Simulation summary

outward H diffusion at ZrSi2(021) (Si-terminated), axes c < a < b, 1.6 H atoms/nm², from its most stable site 2.58 to 5.16 Å deep to that up to 2.58 Å deep
functional: BEEF-vdW on rescaled rev-vdW-DF2 geometries
remark: not checked against measurements
overall activation barrier Ea (not ZPE-corrected): 0.23 eV

alpha-AlF3(11-20), ligand transfer F* + AlCl(CH3)2 → CH3* + AlFCl(CH3), which hands CH3 to a top Al atom (originally bonded to 5 F), 1.39 nm² supercell
functional: HSE06-D3(BJ)//r2SCAN+rVV10
remark: r2SCAN+rVV10 missed its lab check on barriers; a higher saddle may lie on the way; a lower path may exist; a more strongly bound state lies off this path
maximum energy climb along the path through desorption, from any state to a later one: 2.23 eV

hydroxylated m-HfO2(-111) (2.3 terminal OH, 2.3 bridging OH and 2.3 H2O nm⁻²), reaction O-H* + WF6 → O-WF5* + HF (first ligand exchange), cell area 1.31 nm²
functional: r2SCAN+rVV10
remark: this method missed its lab check on barriers; a higher saddle may lie on the way; other bonds change too
largest energy rise from any state to any later state along the reaction coordinate, including product desorption: 1.44 eV

H diffusing outward at the Mo(100) surface, 12 H adatoms per cell (15.1 nm⁻²), the most weakly bound one resurfacing from its preferred site at most 2.15 Å deep to its preferred surface site while the rest remain adsorbed
functional: r2SCAN+rVV10 on rescaled rev-vdW-DF2 geometries
remark: not checked against measurements
overall activation barrier Ea (not ZPE-corrected): 0.17 eV

near-surface diffusion of P deeper into Si/Ti-terminated Ti5Si3(0001), from the most stable adsorbed state of P to its most stable absorbed state at depth ≤ 2.15 Å, at 2.1 atoms/nm²
functional: RPBE on rescaled rev-vdW-DF2 geometries
remark: not checked against measurements
overall activation barrier Ea (not ZPE-corrected): 2.25 eV

fluorinated hexagonal wurtzite (P6_3mc) ZnO(10-10) with 11.9 F/nm², ligand transfer F* + PCl3 → Cl* + PFCl2, which hands Cl to a top Zn atom (originally bonded to 4 F and 1 O), 1.34 nm² supercell
functional: rev-vdW-DF2//r2SCAN+rVV10
remark: r2SCAN+rVV10 missed its lab check on barriers; a higher saddle may lie on the way; the barrier may be largely the molecule's release from another site; the product has a lower form; the surface is metastable, as it has a lower form
maximum energy climb along the path through desorption, from any state to a later one: 0.56 eV

out-diffusion of nitrogen at the stepped (211) surface of iridium, 7 N adatoms per cell (9.6 nm⁻²), the most weakly bound one resurfacing from its preferred site at most 2.15 Å deep to its preferred surface site while the rest remain adsorbed
functional: RPBE on rescaled rev-vdW-DF2 geometries
remark: not checked against measurements
overall activation barrier Ea (not ZPE-corrected): 0.50 eV

amorphous SiO2 with an OH coverage of 4.1 nm⁻², etch step (*O)2SiF2 + HF(g) + NH3(g) → (*O)SiF3 + *OH + NH3(g) (HF breaking the Si-O back bond, with NH3 as the proton's relay; once the site has reacted with 1 HF), one Si at the site coordinated before the step to F at 1.57 and 1.57 Å and O at 1.61 and 1.61 Å, 1.45 nm² simulation cell
functional: rev-vdW-DF2//r2SCAN+rVV10
remark: r2SCAN+rVV10 missed its lab check on barriers; a better way to the gas may need less; one patch of a glass that a learned potential made; one site of one small amorphous model; the surface is metastable, as it has a lower form
maximum energy climb along the path through desorption, from any state to a later one: 1.29 eV

amorphous InGaZnO4 with 6.9 OH per nm², etch step *Zn + *OH + HBr(g) → *Zn-Br + H2O(g) (HBr turning OH into H2O, with its Br going to Zn), 1.16 nm² cell
functional: r2SCAN+rVV10
remark: not checked against measurements; a higher saddle may lie on the way; no saddle was found; one patch of a glass that a learned potential made; the surface is metastable, as it has a lower form
maximum energy climb along the path through desorption, from any state to a later one: 0.29 eV

inward diffusion of Si at the Al-terminated θ-CuAl2(001) surface, 1.4 Si atoms/nm², from its most stable site on the surface to that 2.15 to 5 Å deep
functional: RPBE on rescaled rev-vdW-DF2 geometries
remark: not checked against measurements; the saddle leads to a state with a displaced host atom
overall activation barrier Ea (not ZPE-corrected): 1.93 eV

outward diffusion of N at the ferromagnetic Co(0001) surface, 5 N adatoms per cell (10.5 nm⁻²), the most weakly bound one resurfacing from its preferred site at most 2.15 Å deep to its preferred surface site while the rest remain adsorbed
functional: BEEF-vdW on rescaled rev-vdW-DF2 geometries
remark: not checked against measurements; metastable, as a structure with another adatom moved lies lower; a lower route may have been missed
overall activation barrier Ea (not ZPE-corrected): 0.95 eV

pristine monoclinic WO3(001), etch step *W + *OH + HBr(g) → *W-Br + H2O(g) (HBr turning OH into H2O; once the site has reacted with 1 HBr), 1.08 nm² supercell
functional: r2SCAN+rVV10
remark: not checked against measurements; a better way to the gas may need less; a higher saddle may lie on the way; no saddle was found
maximum energy climb along the path through desorption, from any state to a later one: 1.22 eV